hydrolytic cleavage of the indium–phosphorus bond of the InP model compound In(OH)2(H2O)-PH2 by H2O in an aqueous medium, +3 explicit H2O, pure H2O, hydrolysis | DLPNO-CCSD(T)/CBS//B3LYP-D4 plus ωB97M-V/SMD solvation (remark: this method missed its lab check; no saddle was found, so a constrained structure stands in for it; includes the metal's uptake of water; the metal may hold too few waters) | ΔG of TS2 vs. separated reactants (In–P cleavage, 25 °C) 37.4 kJ/mol
SiC (space group F-43m), under a constant hydrostatic pressure of 8 GPa, in tension along [100], other stresses relaxed, stress and strain counted from the hydrostatic state | r²SCAN (remark: on a k-mesh that may miss the band edges) | theoretical band gap at 27.5% tensile strain 0.00 eV | theoretical band gap at 30% tensile strain 0.00 eV | theoretical band gap at 32.5% tensile strain 0.00 eV | theoretical band gap at 35% tensile strain 0.00 eV | theoretical band gap at 37.5% tensile strain 0.00 eV | theoretical band gap at 40% tensile strain 0.00 eV
Al-doped 180° (010) domain wall (Al on the Hf site) in the polar orthorhombic Pca2_1 phase of HfO2, tetragonal pattern kept, polar layers in register, -2% biaxial strain across the polar axis, charge -1, defect at (0, 0, 0) of the non-polar parent cell, one defect per 52 Å² of wall, wall moving with O staying in its cation tetrahedron | r2SCAN+rVV10 (remark: not checked against measurements; the wall slides freely from some places; a well on the path isn't counted; uncorrected for its images' field, which can attract the wall) | overall DW propagation barrier across the defect site (easier direction) 0.382 eV | maximum cumulative energy rise as the domain wall passes the defect, harder direction 0.382 eV
AlAs:Si (F-43m, N_Si = 3.4×10²⁰ cm⁻³, 1.56% of As sites), periodically repeated neutral dopants, lattice constants fixed at the undoped r2SCAN values, no SOC | r²SCAN (remark: not checked against measurements; its carriers are neither clearly free nor bound; the valence band edge is ill-defined) | E_v(doped) − E_v(undoped) for the lowest sublevel of the split edge -0.202 eV | spectral weight of the lowest sublevel of the split valence band edge 25 % | change in energy with doping of the next-to-lowest level arising from valence band edge splitting 0.123 eV | weight of the second-lowest split VBM level in the spectral function 75 %